{"formula": "Sc2InYN4", "sg": "Cmmm", "xc": "M06", "theoretical minimum direct band gap [eV]": 2.523}